DFT-LDA run on CaF2 (space group Fm-3m), (311) surface, 4.9 Å film finished: E_vac − E_VBM = 6.95 eV; vs measured: CaF2 (Fm-3m): ionisation energy = 11.96 eV (printed as work function, counted from valence band top)
hybrid DFT (HSE06) run on TlNbOBr₄ (space group C2), two-dimensional structure, 1 layer finished: E_vac − E_VBM = 7.21 eV
HSE12s run on (010) GdScO₃ surface (space group P2₁/m), 7.7 Å film finished: E_vac − E_VBM = 5.84 eV
hybrid DFT (HSE06) run on (100) trirutile NiSb₂O₆ surface, 7.0 Å film finished: E_vac − E_VBM = 8.70 eV
HSE06+D3 run on TaMoReSe₆ (space group Cm), two-dimensional structure, 2 layers finished: E_vac − E_VBM = 5.45 eV
hybrid DFT (HSE06) run on Bi3InS6 (space group P21/m), (010) surface, 8.0 Å film finished: E_vac − E_VBM = 6.09 eV
r²SCAN+rVV10 run on (100) Na₃CrO₄ surface (space group I4̄2m), 7.5 Å film finished: E_vac − E_VBM = 3.53 eV
HSE06+D3 run on MgAu₂F₈ (space group C2/m), two-dimensional structure, 1 layer finished: E_vac − E_VBM = 9.62 eV
HISS run on (010) NbVO₅ surface (space group P2₁/m), 3.7 Å film finished: E_vac − E_VBM = 8.80 eV
HISS run on TlCO₂H, (001)-oriented slab, about 9 Å thick, with S for the outermost O finished: E_vac − E_VBM = 6.86 eV
HISS+SOC run on (112̄0) CsZnAs surface (space group P6̄m2), 4.2 Å film finished: E_vac − E_VBM = 3.31 eV
hybrid DFT (HSE06) run on ZrS₂Br₂, Cl on the Br site (ClBr) in a sheet, 25% Cl (remark: doubtful: the result may have an error that comes from the set-up or the analysis) finished: E_vac − E_VBM = 6.84 eV
DFT (PBEsol) run on BaScAuS3 (space group P21/m), (010) surface, 3.9 Å film finished: E_vac − E_VBM = 5.31 eV
r²SCAN+D3(BJ) run on ZrSeTe (space group P6₃mc), two-dimensional structure, 5 layers finished: E_vac − E_VBM = 4.99 eV
WC run on (001) ZrF₄ surface (space group P2₁/c), 3.8 Å film finished: E_vac − E_VBM = 10.05 eV
DFT (PBEsol) run on (0001) hexagonal YH₃O₃ surface (space group P6₃/m), 8.7 Å film finished: E_vac − E_VBM = 5.51 eV
hybrid DFT (HSE06) run on (101) CdO surface (space group I4/m), 10.4 Å film finished: E_vac − E_VBM = 6.40 eV
hybrid DFT (HSE06) run on (110) Ag₄SbSe₄ surface (space group C2/m), 7.4 Å film finished: E_vac − E_VBM = 5.83 eV
optB88-vdW run on (010) ZnInNO surface (space group Pmc2₁), 17.4 Å film finished: E_vac − E_VBM = 5.65 eV
DFT (PBEsol) run on (112̄0) FrLuSe₂ surface (space group R3̄m), 6.2 Å film finished: E_vac − E_VBM = 3.82 eV
EV93 run on LaHBr₂ (space group P6₃/mmc), two-dimensional structure, 3 layers finished: E_vac − E_VBM = 6.88 eV
DFT (r2SCAN) run on ordered HfS₁.₆Se₀.₄, neutral Se-on-S antisite defect (SeS) (site 2 of 4) in a sheet, 30-atom cell finished: E_vac − E_VBM = 6.37 eV
DFT (PBEsol) run on (101) Zr₂TiO₆ surface (space group P4₂/mnm), 8.5 Å film finished: E_vac − E_VBM = 7.81 eV
optPBE-vdW run on Rb2ZrCl4Br2 (space group C2/m), (010) surface, 7.2 Å film finished: E_vac − E_VBM = 7.12 eV
hybrid DFT (HSE06) run on (0001) rhombohedral NdOF surface, 6.5 Å film finished: E_vac − E_VBM = 6.75 eV
hybrid DFT (HSE06) run on KHSeO3 (space group P-1), (110) surface, 10.0 Å film finished: E_vac − E_VBM = 7.32 eV
r²SCAN+rVV10 run on WMoS₃Se (space group C2/m), two-dimensional structure, 1 layer (remark: doubtful) finished: E_vac − E_VBM = 5.69 eV
r²SCAN+rVV10 run on TiMnS₄ (space group P2/m), two-dimensional structure, 2 layers finished: E_vac − E_VBM = 5.91 eV
r²SCAN+SOC run on (112̄0) YScCS surface (space group P6₃mc), 8.9 Å film finished: E_vac − E_VBM = 3.88 eV
optB88-vdW run on BaZn2Sb2 (space group P-3m1), (11-20) surface, 6.8 Å film finished: E_vac − E_VBM = 3.38 eV
HISS run on Ge6SiC (space group R3m), (11-20) surface, 7.6 Å film (remark: doubtful: this k-mesh is coarse for a metal) finished: E_vac − E_VBM = 5.17 eV
r²SCAN+rVV10 run on (112̄0) RbLi₂YCl₆ surface (space group R3̄), 9.7 Å film finished: E_vac − E_VBM = 7.49 eV